Simulation summary

Sr2BaPBi [P4/mmm, no. 123] | r2SCAN meta-GGA | ρ_calc: 4.511 g/cm^3 | average nearest-neighbor distance: 3.159 Å | lattice constant a: 5.777 Å | length of lattice vector c: 6.094 Å | average nearest-neighbor distance at the 2-coordinate Ba site: 3.047 Å